- W2TeO9 (No. 65), +3% shear, axes [100] and [001]: WC hole mass (harmonic mean over directions) 1.767 m_e
- YScSi2O7 (No. 5): r²SCAN+D3(BJ)-ATM (remark: doubtful) hole mass (harmonic mean over directions) 2.322 m_e
- GaFe3O6 (No. 146): PBEsol (remark: doubtful) hole mass (harmonic mean over directions) 1.650 m_e
- WMoS3Se (Cm), +1.5% biaxial strain in the (100) plane: LDA hole mass (harmonic mean over directions) 0.634 m_e
- SnSi2Ge3 (Imm2): r²SCAN+SOC hole mass (harmonic mean over directions) 0.109 m_e
- SrPbZr2O6 (No. 121), ε_biax = -1.5% in the (001) plane: mBJ (remark: doubtful) hole mass (harmonic mean over directions) 1.311 m_e
- HfZr2TiSe8 (No. 38): PBE (remark: doubtful: the gap is so narrow that the bands may be inverted) hole mass (harmonic mean over directions) 0.254 m_e
- PbFCl-type BaFCl: AM05 hole mass (harmonic mean over directions) 1.579 m_e
- boron nitride (No. 187), ε_biax = +4.5% in the (0001) plane: GFN1-xTB (tight binding) (remark: doubtful) hole mass (harmonic mean over directions) 2.056 m_e
- PZT 50/50 (No. 123): PBEsol hole mass (harmonic mean over directions) 0.430 m_e, shear modulus (Hill average) 89.49 GPa, Young's modulus (Hill average) 230.1 GPa, elastic constant C11 298.1 GPa, elastic constant C12 136.7 GPa; vs experimental value: PbZr0.5Ti0.5O3 (alloy): shear modulus = 30 GPa (ceramic, sample possibly porous)
- InAlN2 (No. 156), +1.5% strain applied along the [1-100] axis: PBEsol hole mass (harmonic mean over directions) 0.400 m_e, energy relative to the unstrained cell 1.757 meV/atom, uniaxial stress, positive in tension 3.098 GPa
- cubic NaTaO3 (Pm-3m): LDA (remark: doubtful) hole mass (harmonic mean over directions) 1.583 m_e